Simulation summary

- ordered Cd0.2Zn0.8Te [P3m1, no. 156]: r²SCAN+rVV10 harmonic average of the effective mass of holes over crystal directions 0.370 mₑ
- RbCuS [I4/mmm], started as I-4m2: r²SCAN+D4 average volume per atom 32 Å³/atom
- ZnCdMg2O4 [P-42m, no. 111]: SevenNet-0 (machine-learned potential) c44 57.32 GPa, isotropic Poisson ratio (VRH) 0.354, longitudinal wave speed c_L in a polycrystal 5.982 km/s, transverse elastic wave velocity in the polycrystal 2.842 km/s, Debye temperature from elastic constants 400.2 K
- ZrMnF6 [R-3, no. 148]: DFT-PBEsol enthalpy of formation -3.2 eV/atom
- Ga3AlAsSb3 [Pmm2]: TPSS calculated min. direct gap 0.271 eV
- In2MgS4 [P-42m, no. 111]: PBEsol+D3(BJ) CBM effective mass 0.21 mₑ
- Zn2MgS2Se [I-4m2, no. 119], sheared by +0.75% between the [110] and [001] axes: hybrid DFT (HSE06) calculated min. direct gap 3.162 eV
- Hf2CSb [P6_3/mmc, no. 194]: BLYP enthalpy of formation -0.7 eV/atom
- GaInAu2Se2Te2 [C2, no. 5]: DFT (r2SCAN) enthalpy of formation -0.3 eV/atom
- Cd3Nb2O8 [C2/m]: hybrid DFT (HSE06) calculated E_g 4.6 eV
- InAuYLi [F-43m, no. 216]: DFT (r2SCAN) enthalpy of formation -0.7 eV/atom
- TiAs2O6F2 [P-3m1, no. 164]: HSE06+D3 calculated E_g 4.3 eV